Calculated properties

UNi4In (space group No. 216) was studied in LDA+SOC (remark: doubtful), where its maximum atom-resolved spin moment equals 0.039 μ_B. Within HSE06 hybrid DFT, ScInCrO6 (space group Fmm2) is found to have an E_onset (α = 10 μm⁻¹) of 3.689 eV, a 589 nm reflectivity of 16.45 %, an index of refraction n for 589 nm light of 2.365, an optical extinction coefficient at a wavelength of 589 nm of 0.000, an index of refraction n for 193 nm light of 2.146 and an optical extinction coefficient at a wavelength of 193 nm of 1.088. Within rVV10, the neutral Vac_I defect in Mg2VI6 (space group No. 162) (27-atom supercell) (remark: doubtful) is found to have a calculated largest energy gap near the Fermi level of 0.385 eV. Within GAM, a (110)-oriented surface of Cd2ZnSe3 (space group No. 36) (d_slab = 8.2 Å) is found to have an ionization potential (IP) of 5.7 eV. Within HISS, a (10-11)-oriented surface of Nb3N2 (space group No. 167) (d_slab = 8.7 Å) (remark: doubtful: it includes the strain energy of another functional's geometry) is found to have a surface energy of 2.6 J/m². Sc6Sn2N (space group No. 225) was studied in MACE-MPA-0 (machine-learned potential), where its bulk modulus B equals 83 GPa. Within r2SCAN+SOC, the neutral C_i defect in ZrIr2Cu (space group No. 123) (32-atom supercell, elemental reference states) (remark: doubtful) is found to have a formation energy E_f of 0.1 eV. Within MS1, Cu4CoSnSiS7 (space group No. 1) (remark: not the ground state) is found to have a magnetization M of 0.2 μ_B/atom. Within r2SCAN meta-GGA, Ge substituting for Al (next to 1 N) in In3Al2N4As (space group Cm) (1 in 6) is found to have a lattice constant a of 6.119 Å, a lattice parameter b of 3.533 Å, a c lattice constant of 14.74 Å, an average distance from the dopant site to its nearest neighbor of 1.892 Å and a relative variation of the volume per atom of 0.841 %. The (11-20) surface of SrCuGe (space group P63/mmc) (4.1 Å film) was studied in DFT (PBEsol), where its density of states N(E) averaged over approximately EF ± 0.2 eV equals 1.361 states/eV per atom. Within LDA+U, the Mo_Cr defect (site 3 of 3) in Ba5Cr5O14 (space group No. 164) (1 out of 5) (remark: not the ground state; doubtful: the run may have ended in a false, metastable or unconverged electronic or spin state) is found to have a net spin magnetization integrated over the cell of 12 μ_B. The (100) surface of HgZn4Te5 (space group Imm2) (8.7 Å film) was studied in r2SCAN+rVV10, where its E_vac − E_CBM equals 3.5 eV. Within r2SCAN meta-GGA, the (010) surface of Na2PtS2 (space group Immm) (16.5 Å film) is found to have a ⟨dNN⟩ of 2.561 Å, an extent of the slab's atomic coordinates along the surface normal of 16.18 Å and a min. internuclear distance of 2.340 Å. Within SevenNet-0 (machine-learned potential), Fe3PtNi2 (space group No. 123) (remark: without LO-TO splitting) is found to have a highest-frequency Γ mode without LO–TO splitting of 339 cm⁻¹. Rb2PtBr2I4 (space group No. 139) was studied in r2SCAN meta-GGA, where its lattice constant a equals 7.934 Å and its c lattice constant equals 10.93 Å. Within optB88-vdW, ordered LaPtSb0.5P0.5 (space group No. 156) is found to have a density of states N(E) averaged over approximately EF ± 0.4 eV of 0.404 states/eV per atom. Ba3CaAg4Se2Te2F4 (space group I4mm) was studied in HSE06 hybrid DFT, where its E_mix (ref. Ba2Ag2SeTeF2 and Ca2Ag2SeTeF2, both P4mm) equals 13.54 meV/atom. Within r2SCAN meta-GGA, the neutral V_Se defect (site 4 of 4) in Mg2Pb5Se7 (space group No. 2) (28-atom supercell, elemental reference states) is found to have a formation energy E_f of 2.8 eV. Within HSE06 hybrid DFT, a freestanding sheet of ScSbSe3 (space group No. 160) (1-layer slab) (remark: doubtful) is found to have an ionization potential (IP) of 6.6 eV. A freestanding sheet of ZrS2Br2 (space group No. 2) (1-layer slab) was studied in r2SCAN+D3(BJ), where its E_vac − E_CBM equals 4.5 eV. Within r2SCAN meta-GGA, the (100) surface of CeCu2Si2 (space group I4/mmm) (6.0 Å film) is found to have a surface energy of 1.7 J/m². Within DFT (PBEsol), the Nb_Ta defect (site 1 of 3) in TaSe2 (space group No. 187) (1 out of 12) is found to have a density of states N(E) averaged over approximately EF ± 0.4 eV of 0.675 states/eV per atom. The O_N defect (next to 2 Nb and 4 Zr) in Zr2TiNb2N5 (space group No. 107) (1 out of 25) was studied in r2SCAN meta-GGA (remark: doubtful), where its substitution energy equals -2.1 eV. The neutral V_F defect (site 1 of 2) in AgCu2BiF8 (space group No. 82) (24-atom supercell) was studied in DFT (PBEsol), where its net spin magnetization integrated over the cell equals 3 μ_B and its maximum atom-resolved spin moment equals 0.571 μ_B. Within MVS, the P_As defect (9-fold site) in HfCo6As4 (space group No. 187) (1 out of 12) is found to have a density of states N(E) averaged over approximately EF ± 0.4 eV of 0.714 states/eV per atom. IrRh2NiAl4 (space group R-3m) was studied in r2SCAN-L, where its density of states N(E) averaged over approximately EF ± 0.4 eV equals 0.479 states/eV per atom. The Os_Fe defect in ScFeAl5 (space group No. 123) (1 out of 4) was studied in HSE06 hybrid DFT, where its density of states N(E) averaged over approximately EF ± 0.4 eV equals 0.285 states/eV per atom. A (100) thin film of GdVO4 (film thickness ~7 Å) was studied in HISS, where its ionization potential (IP) equals 9.0 eV. Within SevenNet-l3i5 (machine-learned potential), MgPtIn (space group No. 216) is found to have an isotropic shear modulus μ (Hill approximation) of 13.27 GPa, an aggregate Young's modulus Y (VRH) of 37.72 GPa, a c11 of 98.15 GPa, a c12 of 70.13 GPa, a c44 of 12.80 GPa and a Poisson's ratio (Voigt–Reuss–Hill average) of 0.421. YRu2Zn2C (space group P4/mmm) was studied in MACE-MPA-0 (machine-learned potential), where its bulk modulus B equals 163 GPa. Within DFT (PBEsol), the (311) surface of Ra2Si (space group Fm-3m) (9.7 Å film) is found to have a density of states N(E) averaged over approximately EF ± 0.2 eV of 0.851 states/eV per atom. Within HSE06 hybrid DFT, ordered W0.5Mo0.5GeSi (space group No. 38) is found to have a density of states N(E) averaged over approximately EF ± 0.4 eV of 0.088 states/eV per atom.